{"formula": "third transition state in the aqueous cleavage of the Ge-Ge bond of Ge(OGeH3)2(GeH3)-GeH3 (a cluster model of germanium under its native oxide) by OH⁻", "case": "3 further explicit waters, etchant at 1 mol/L, associative path; at this point: H transfer", "xc": "ωB97M-V/SMD//B3LYP-D4", "IAO partial charge of the central Ge [e]": 1.30, "intrinsic atomic orbital (IAO) charge of the departing germanium [e]": -0.07}
{"formula": "the reaction Ru(dmbd)(CO)3* → Ru(CH3C(CH2)C(CH2)CH2)(CO)3* + H* on Al-terminated RuAl(100) precovered with 1.2 dmbd per nm²", "case": "1.61 nm² cell, dmbd: 2,3-dimethylbutadiene", "xc": "optB88-vdW//rev-vdW-DF2", "remark": "the same calculation in rev-vdW-DF2 missed its lab check on clean surfaces' barriers; the barrier may be far too high, as the path may not begin at the reactant's lowest pose; it binds differently on the clean surface", "difference in gas-referenced transition-state energy between the covered and clean surfaces (covered − clean) [eV]": 0.61}
{"formula": "reaction Ir(EtCp)(cod)* + O* → Ir(EtCp)* + cyclo[CH(O)CH2CH2CHCHCH2CH2CH]* on Ir(211)", "case": "cod: 1,5-cyclooctadiene", "xc": "rev-vdW-DF2", "remark": "this method puts whole depositions too far uphill; an adsorbate's ring lies on the surface, and has nearly left its metal", "reaction energy with each species adsorbed separately [eV]": -0.66}
{"formula": "ordered Hf0.5Zr0.5O2", "sg": "Pc, #7", "case": "Al_{Zr}–Ta_{Hf}, atomically ordered alloy, global-minimum geometry for each charge state q", "xc": "HSE", "remark": "the supercell may bias an open shell's anisotropy; its two charges lie on unlike sites or axes; not checked against measurements", "ε(-1/-2) − E_VBM at ΔV/V = -1.5% (hydrostatic) [eV]": 5.337, "ε(-1/-2) − E_VBM at ΔV/V = +1.5% (hydrostatic) [eV]": 5.090, "thermodynamic transition level ε(-1/-2) relative to the valence band maximum under -2% biaxial strain in the (001) plane [eV]": 5.467, "ε(-1/-2) − E_VBM under [100] uniaxial stress at -1% strain [eV]": 5.252, "ε(-1/-2) − E_VBM under [100] uniaxial stress at +1% strain [eV]": 5.166}